Li3 P1 Se4 (I-42m, No. 121) by optPBE-vdW → V/N 23.5 Å³ per atom
F4 Si1 (I-43m, No. 217), under an applied pressure of 4 GPa by PET-MAD-S 1.6+D3(BJ) (machine-learned potential) (remark: without LO-TO splitting) → ω$_{max}$(Γ) 972 1/cm
W2V2CN3 (Pm) by PET-MAD-S 1.6 (machine-learned potential) (remark: without LO-TO splitting) → ω$_{max}$(Γ) 671 1/cm
In6 N8 Si1 Zn1 (P-42m, No. 111) by BLYP → calculated E$_{gap}$ 0.15 eV
YSc3C2Se2 (P3m1) by r²SCAN → density of states N(E) averaged over approximately E$_{F}$ ± 0.2 eV 0.044 states/eV per atom
Cl6 In1 Lu1 Tl2 (R3, No. 146) by PBEsol → elastic Debye temperature θ$_{D}$ 96.53 K
ordered InP$_{0.25}$Sb$_{0.75}$ (P3m1, No. 156) by HSE06 → density of states N(E) averaged over approximately E$_{F}$ ± 0.2 eV 0.024 states/eV per atom
F5 P1 (P6$_{3}$/mmc, No. 194), under an applied pressure of 0.5 GPa by rVV10 → V/N 12.7 Å³ per atom
P1 Ru1 Sr1 (P4/nmm, No. 129) by PBEsol → density of states N(E) averaged over approximately E$_{F}$ ± 0.4 eV 0.565 states/eV per atom
Se2 Te1 (R-3m, No. 166) by r2SCAN+D3(BJ) → V/N 27.9 Å³ per atom
Ir1 Mo1 Pt1 W1 (Pmmm, No. 47) by PET-OMat-S (machine-learned potential) → incompressibility 288 GPa
Na3As-type Na$_{3}$Sb, under an applied pressure of 2 GPa by HSE06 → lattice constant a 5.189 Å, unit-cell edge length c 9.198 Å, crystallographic density D$_{x}$ 2.954 g/cm^3, ⟨d$_{NN}$⟩ 3.024 Å, shortest Sb nearest-neighbour distance 2.996 Å, d$_{max}$ from Sb to its first coordination shell 3.362 Å [measured: Na3Sb (hexagonal, P63/mmc) at ambient pressure: density 2.67 g/cm³ (calculated density); Na3Sb (α, hexagonal, P63/mmc) at ambient pressure: a = 5.36, c = 9.5 Å]
Al4 Hf1 Ta2 (I4/mmm, No. 139) by AM05 (remark: doubtful: the average over energy may be far from the value at the Fermi level itself, and can even change the other way) → density of states N(E) averaged over approximately E$_{F}$ ± 0.2 eV 0.326 states/eV per atom
Al1 Co1 Ir1 Ta1 (R3m, No. 160), -2% isotropic strain within the (110) plane by HSE06 → calculated E$_{gap}$ 1.02 eV
ordered Ga$_{0.25}$Al$_{0.75}$As$_{0.25}$Sb$_{0.75}$ (Amm2, No. 38), under an applied pressure of 4 GPa by PET-OMAD-S (machine-learned potential) → lowest zone-centre optic mode frequency (negative when imaginary) 33.29 1/cm
MgHg3S2Te2 (R3m) by r²SCAN → lowest zone-centre optic mode frequency (negative when imaginary) 17.16 1/cm